Calculated properties

HSE06 gives an O vacancy near the interface of Hf<sub>0.5</sub>Zr<sub>0.5</sub>O<sub>2</sub>/SiO<sub>2</sub> on Si(001) (0.4 Å into the amorphous SiO2 from interface 3, the second interface of SiO2 with Hf0.5Zr0.5O2, at a site bonded to 1 Hf + 1 Si + 1 Zr) (remark: one site in one model; shallow levels aren't counted) an equilibrium charge state for any Fermi level position in the Si gap of 0.00 e. HSE06 predicts that interstitial H near the interface of HfO2/SiO2 on Si(110) (2.3 Å into the amorphous HfO2 from interface 3, the second interface of SiO2 with HfO2, bonded to 1 O at charge +1, bonded to 3 Hf at charge -1) (remark: one site in one model; shallow levels aren't counted; its depth differs with its charge) has an equilibrium charge state for any Fermi level position in the Si gap of 1 e. r²SCAN gives an O vacancy near the interface of SiO2 on Si(001) (3.9 Å into the amorphous SiO2 from interface 2, at a site bonded to 2 Si) (remark: one site in one model; shallow levels aren't counted) an equilibrium charge state for any Fermi level position in the Si gap of 0.00 e. HISS gives an N dangling bond (backed by two Si) with S in place of the N near the interface of Si4O5N2 on Si(001) (3.7 Å from interface 2 on the amorphous Si<sub>4</sub>O<sub>5</sub>N<sub>2</sub> side) (remark: one site in one model; shallow levels aren't counted) an equilibrium charge state for any Fermi level position in the Si gap of 0.00 e.